Sc6RuTe2 (No. 189) | r2SCAN | net magnetic moment 0.00 μB per atom
MgHgS2 (No. 122) | HSEsol | net magnetic moment 0.00 μB per atom
TiSn3O8 (No. 71) | HSE06 | net magnetic moment 0.00 μB per atom
CaHg2Se2S (No. 36) | r²SCAN+rVV10 | net magnetic moment 0.00 μB per atom
AuIn (No. 221) | r2SCAN | net magnetic moment 0.00 μB per atom
Zn3BeS4 (No. 160) | r²SCAN+rVV10 | net magnetic moment 0.00 μB per atom
hollandite-type KMn6O12 (No. 87) | r2SCAN | net magnetic moment 0.05 μB per atom
alpha-quartz-type BeF2 | r²SCAN+U | net magnetic moment 0.00 μB per atom
AgCdTe4 (No. 14) | r2SCAN | net magnetic moment 0.00 μB per atom
Ba8In8O19 (No. 8) | r2SCAN | net magnetic moment 0.00 μB per atom
Mg4Ag5In (No. 123) | r2SCAN | net magnetic moment 0.00 μB per atom
Cu2ZnGeTeS3 (P1) | HSE06 | net magnetic moment 0.00 μB per atom
Ti4Os5Al (No. 123) | r2SCAN | net magnetic moment 0.00 μB per atom
Sc3GeC (No. 221) | r²SCAN+rVV10 | net magnetic moment 0.00 μB per atom
BiMgO3 (No. 146) | r2SCAN | net magnetic moment 0.00 μB per atom
La3BiO6 (No. 148) | r2SCAN | net magnetic moment 0.00 μB per atom
K2ZnTiO4 (No. 29) | HSE06 | net magnetic moment 0.00 μB per atom
ErFe6Sn4Ge2 (No. 191) | r2SCAN (remark: 4f moments left out) | net magnetic moment 0.00 μB per atom
double perovskite Ba2MgMoO6 | r²SCAN+rVV10 | net magnetic moment 0.00 μB per atom
YCu4Si2 (No. 136) | r2SCAN | net magnetic moment 0.00 μB per atom
Zn2TeSe (I-42d) | r2SCAN | net magnetic moment 0.00 μB per atom
Ag2InAlO4 (No. 164) | HSE06 | net magnetic moment 0.00 μB per atom
LiNdTi2O6 (No. 26) | r²SCAN+rVV10 (remark: 4f moments left out) | net magnetic moment 0.00 μB per atom
Ag2Se (No. 62) | HSE06 | net magnetic moment 0.00 μB per atom